hexagonal BO4Sb in P6422; PBE; crystal density 3.650 g cm⁻³; ⟨dNN⟩ 1.545 Å; cell parameter a 5.172 Å; lattice parameter c 11.58 Å; minimum pair distance r_min around B sites 1.479 Å